First-principles data

With r2SCAN+D3(BJ), we obtain for CuGa2SiO6 (P-6m2) a density of states within about 0.2 eV of the Fermi level of 0.164 states/eV per atom.